Computed values

| Formula | Symmetry | System | Method | Remark | Result | observed |
|---|---|---|---|---|---|---|
| tetramanganese nitride (Mn4N) | Pm-3m | - | GGA-PBEsol | doubtful | length of lattice vector a 3.689 Å; density ρ 7.731 g cm⁻³; ⟨dNN⟩ 1.997 Å | a = 3.872 Å (ε, cubic perovskite type, 293 K, X-ray diffraction), density = 6.789 g/cm³ (X-ray density) |
| calcium tantalum niobium oxide (CaTaNb2O6) | Amm2 | - | SevenNet-l3i5 (machine-learned potential) | - | incompressibility 135 GPa | - |
| calcium iron zirconium oxide (CaFe2ZrO6) | R32 | - | rigid-ion Morse (force field) | - | volume per atom 10.9 Å³ per atom | - |
| K2MgO2 | Immm | on the lattice of K2PdO2 | GGA-PBEsol | without LO-TO splitting | highest Γ-point phonon frequency 524 cm⁻¹ | - |
| Sc2Se2Te | - | sheet | DFT-LDA | - | electron effective mass m* 0.66 m_0 | - |
| Sn3SSe5 | - | 2D sheet, strained +1% along both in-plane axes | RPBE | doubtful | IP 6.02 eV | - |
| WGeSi | I4mm | under biaxial strain of -0.75% in the (001) plane | GGA-PBE | - | theoretical bandgap 0.00 eV | - |
| terbium telluride (TbTe2) | P4/nmm | under biaxial strain of +1.5% in the (001) plane | GGA-PBEsol | - | length of lattice vector a 4.425 Å; c 8.812 Å; density ρ 7.971 g cm⁻³; ⟨dNN⟩ 3.141 Å; d_min(Te–first shell) 3.129 Å; longest Te bond length in the first coordination shell 3.282 Å | - |
| lead zirconium oxide (PbZrO3) | Amm2 | sheared by +3.38% between the [001] and [010] axes | GGA-PBEsol | - | theoretical bandgap 2.48 eV | - |
| Hf2Ni3Si4 | Cmce | +3% biaxial strain in the (001) plane | MACE-MPA-0 (machine-learned potential) | - | total energy per atom referenced to zero strain 22.49 meV per atom; ⟨σ∥⟩ (tension positive) 8.380 GPa | - |
| scandium cobalt silicide (ScCo4Si) | P-6m2 | under biaxial strain of +1.2% in the (0001) plane | PET-OMat-S (machine-learned potential) | - | volume per atom 13.1 Å³ per atom | - |
| tungsten molybdenum oxide (WMoO6) | P4/n | - | PBE0@PBE | - | theoretical bandgap 3.02 eV | - |
| PNbO4 | Cmcm | - | GGA-PBE | - | wavenumber of the lowest-lying optical phonon at the Brillouin zone centre (negative if imaginary) -277.4 cm⁻¹ | - |
| manganese monotelluride (MnTe) | - | 2D sheet, fixed CuTe cell | r²SCAN+rVV10 | - | density of states N(E) averaged over approximately EF ± 0.2 eV 0.750 states/eV per atom; spin polarisation of the electronic states near the Fermi level -24.02 %; maximum site-projected spin moment 2.318 Bohr magnetons | - |
| MoTe4Br | - | sheet, +2% uniaxial strain in its plane, at right angles to a shortest lattice vector | r²SCAN | without LO-TO splitting | highest Γ-point phonon frequency 279 cm⁻¹ | - |
| simple cubic elemental bismuth | Pm-3m | - | SevenNet-0 (machine-learned potential) | - | longitudinal sound speed in the polycrystalline material 2.674 km s⁻¹; aggregate shear-wave velocity VS 1.443 km s⁻¹; θD from elastic constants 146.2 K | Bi (R-3m): longitudinal speed of sound = 2186 m/s, or 2.186 km/s, transverse speed of sound = 1.1 km/s (293 K, isotropic solid), Debye temperature = 120 K (approximate value) |